compound  symmetry  theory  mass density [g/cm^3]  decomposition energy ΔE_d (compound minus competing phases) [meV atom⁻¹]  cohesive energy of the solid [eV atom⁻¹]  experimental value
tetragonal N2O3 (nitrous anhydride)  P-42_1m  r2SCAN+rVV10  1.39  297  3.54  N2O3 (solid): density = 1.694 g/cm³ (158 K)